crystal & case & functional & remark & result \\
\hline
amorphous phase of Y$_{2}$Si$_{2}$O$_{7}$ & reaction Si-O + NH3 → Si-NH2 + H-O of one molecule with one Si-O bond, lowest found in a search over such bonds & r²SCAN+rVV10 & this method missed its lab check on reaction energies; a learned potential made the glass; the search is unsure in glasses with a metal & reaction energy (from the free gas and the empty glass, negative if favourable) -0.02 eV \\
the reaction SiFCH3* → SiCH3* + F* on Pt(111) & - & r²SCAN+rVV10//rev-vdW-DF2 & not checked against measurements & reaction energy (each species adsorbed separately) 1.49 eV \\
the reaction CH2CHCH* → C2H2* + CH2* on Al-terminated NiAl(100) & - & r²SCAN+rVV10//rev-vdW-DF2 & not checked against measurements & reaction energy (each species adsorbed separately) -0.37 eV \\
decomposition of adsorbed NH$_{2}$NH to adsorbed NH$_{2}$ and adsorbed NH on the Ir(100) surface & - & optB88-vdW//rev-vdW-DF2 & not checked against measurements & reaction energy (each species adsorbed separately) -1.54 eV \\
amorphous phase of GeS$_{2}$ & reaction S-S + CH3OH → S-OCH3 + H-S of one molecule with one S-S bond, at one 2.06 Å bond picked as typical, with the attacked S bonded to 1 S and 1 Ge, and the leaving S to 2 S at an angle of 107° to the bond & r²SCAN+rVV10 & this method missed its lab check on reaction energies; a learned potential made the glass & reaction energy (from the free gas and the empty glass, negative if favourable) 0.66 eV \\
silicon (001)-2x1 passivated with hydrogen except at the sites involved & reaction F* + H* → HF(g) (recombinative desorption) at facing atoms of two dimer rows (Ge-F and Ge-H), 2.36 nm² cell & r²SCAN+rVV10 & not checked against measurements; a state with two lone dangling bonds may have a lower, spin-polarized form & reaction energy (to the separated products) 2.10 eV; reaction energy (to the adsorbed products, before desorption) 1.90 eV; desorption energy of the gaseous product 0.20 eV \\
amorphous phase of La$_{2}$Si$_{2}$O$_{7}$ & reaction La-O + HCl → La-Cl + H-O of one molecule with one La-O bond, at one 2.64 Å bond picked as typical, with the attacked La bonded to 8 O, and the leaving O to 1 Si and 3 La at angles of 94°, 98° and 113° to the bond & r²SCAN+rVV10 & this method missed its lab check on reaction energies; a learned potential made the glass; other bonds change too; the search is unsure in glasses with a metal; the molecule falls apart with no barrier; the attacked bond doesn't fully break & reaction energy (from the free gas and the empty glass, negative if favourable) -0.43 eV \\
reaction Mo(N(CH3)2)4(NH2)* + H* → Mo(N(CH3)2)3(NH2)* + HN(CH3)2* on Mo/N-terminated β-Mo2N(001) & - & r²SCAN+rVV10//rev-vdW-DF2 & this method puts whole depositions too far uphill; may include the slab's own magnetism & reaction energy (each species adsorbed separately) -0.52 eV \\